Calculations on a Ga atom (bonded to 5 O at 1.87 to 2.23 Å) in amorphous Ga-Zn oxide (Ga:Zn = 5:1) (defect-free, quenched sample 6) with LAK on r2SCAN geometries (remark: such values missed their lab check; a learned potential made the glass) yield a C_Q(⁷¹Ga) of -11.5 MHz.
Calculations on a Ga atom (bonded to 5 O at 1.88 to 2.05 Å) in a-In-Ga-O (cation ratio In:Ga = 1:5) (pristine, quenched model 8) with r2SCAN with semicore states (remark: such values missed their lab check; a learned potential made the glass; the sign means little, as η is near 1) yield a C_Q(⁷¹Ga) of 8.8 MHz.
With LAK on r2SCAN geometries, we obtain for a Ga atom (bonded to 4 O at 1.81 to 1.84 Å) in a-In-Ga-O (cation ratio In:Ga = 1:2) (pristine, quenched model 8) (remark: such values missed their lab check; a learned potential made the glass) a C_Q(⁷¹Ga) of -10.0 MHz.
With LAK on r2SCAN geometries, we obtain for a Ga atom (bonded to 4 O at 1.79 to 1.95 Å) in amorphous In-Ga oxide (In:Ga = 2:1) (defect-free, quenched sample 7) (remark: such values missed their lab check; a learned potential made the glass) a C_Q(⁷¹Ga) of 24.8 MHz.
Calculations on a Ga atom (bonded to 5 O at 1.82 to 1.99 Å) in amorphous Ga2O3 (defect-free, quenched sample 5) with r2SCAN with semicore states (remark: such values missed their lab check; a learned potential made the glass) yield a C_Q(⁷¹Ga) of 6.7 MHz.
Calculations on a Ga atom (bonded to 5 O; 3.85 Å from the defect) at an O vacancy (charge 0; the missing O was bonded to 2 Ga; nearest metals Ga at 1.7 Å, Ga at 1.7 Å, Zn at 2.7 Å, Ga at 2.9 Å and Zn at 3.1 Å) in amorphous In-Ga-Zn-O (In:Ga:Zn = 1:4:1) with r²SCAN (remark: such values missed their lab check; a learned potential made the glass) yield a C_Q(⁷¹Ga) of 18.3 MHz and an asymmetry ηQ of the quadrupole coupling tensor of 0.65.
With HSE06 on r2SCAN geometries, we obtain for a Ga atom (bonded to 4 O; to 5 O without the defect; 3.31 Å from the defect) at an O vacancy with one H 2.1 Å away (charge -1; as H on metal; the missing O was bonded to 3 Ga; the metals nearest to the vacant site are Ga at 1.7 Å, In at 1.7 Å, Ga at 2.7 Å, Ga at 3.3 Å and Ga at 3.4 Å) in a-In-Ga-O (cation ratio In:Ga = 1:1) (remark: such values missed their lab check; a learned potential made the glass; metals trap two of the electrons, and in HSE06 such forms are almost never as stable as charge +1; includes a lasting rearrangement of the glass) a C_Q(⁷¹Ga) of 11.9 MHz.
Calculations on a Ga atom (bonded to 4 O; 3.05 Å from the defect) at an O vacancy with one H 4.1 Å away (charge +1; as H on metal; the missing O was bonded to 2 Ga and 1 Zn; the metals nearest to the vacant site are Zn at 2.0 Å, Ga at 2.5 Å, Ga at 3.3 Å, In at 3.6 Å and In at 3.7 Å) in a-InGaZnO4 (low density, 4.75 g/cc) with LAK on r2SCAN geometries (remark: such values missed their lab check; a learned potential made the glass; includes a lasting rearrangement of the glass) yield a C_Q(⁷¹Ga) of -9.6 MHz.
With r²SCAN, we obtain for a Ga atom (bonded to 6 O; 3.91 Å from the defect) at an O vacancy (charge 0; the missing O was bonded to 1 In, 2 Ga and 1 Zn; nearest metals Ga at 1.8 Å, In at 1.8 Å, Zn at 2.5 Å, Ga at 2.5 Å and Ga at 3.5 Å) in amorphous In-Ga-Zn-O (In:Ga:Zn = 3:2:1) (remark: such values missed their lab check; a learned potential made the glass) a C_Q(⁷¹Ga) of 15.6 MHz and an asymmetry ηQ of the quadrupole coupling tensor of 0.77.
With LAK on r2SCAN geometries, we obtain for a Ga atom (bonded to 5 O at 1.86 to 2.12 Å) in amorphous In-Ga-Zn-O (In:Ga:Zn = 2:3:1) (pristine, quenched model 8) (remark: such values missed their lab check; a learned potential made the glass) a C_Q(⁷¹Ga) of 22.4 MHz.
With LAK on r2SCAN geometries, we obtain for a Ga atom (with a share of the trapped electrons; neighbours O at 1.87, 1.89 and 1.90 Å; nearest metal Ga at 2.63 Å; 1.45 Å from the defect) at an O vacancy (charge 0; the missing O was bonded to 3 Ga; nearest metals Ga at 1.4 Å, Ga at 1.6 Å, Ga at 2.0 Å, Zn at 3.4 Å and Ga at 3.5 Å) in a-Ga-Zn-O (cation ratio Ga:Zn = 2:1) (remark: such values missed their lab check; a learned potential made the glass; the sign means little, as η is near 1) a C_Q(⁷¹Ga) of -14.6 MHz and an asymmetry ηQ of the quadrupole coupling tensor of 0.86.
With HSE06 on r2SCAN geometries, we obtain for a Ga atom (bonded to 4 O; 1.65 Å from the defect) at an O vacancy (charge +2; the missing O was bonded to 2 In and 1 Ga; nearest metals Ga at 1.7 Å, In at 2.1 Å, In at 2.3 Å, In at 3.2 Å and Ga at 3.3 Å) in amorphous In-Ga-Zn-O (In:Ga:Zn = 3:1:1) (remark: such values missed their lab check; a learned potential made the glass) a C_Q(⁷¹Ga) of 20.0 MHz.